First-principles data

Task: estimate the r2SCAN meta-GGA result for a Ga atom (bonded to 5 O; 3.37 Å from the defect) at an O vacancy holding two H (charge +2; as one H on metal and a hydroxyl; the missing O was bonded to 3 In and 1 Zn; nearest metals In at 2.0 Å, In at 2.3 Å, In at 2.4 Å, Zn at 2.4 Å and Zn at 3.0 Å) in InGaZnO4 in the amorphous phase (remark: not checked against measurements; a learned potential made the glass; without the cell's charged background, about 0.2 eV higher per unit of positive charge; with the core hole its sign may differ).
Answer: initial-state contribution to the Ga 1s binding energy shift from the average over Ga atoms in the defect-free film 0.57 eV and Ga 1s binding energy shift in the initial-state approximation, relative to the same atom without the defect 0.28 eV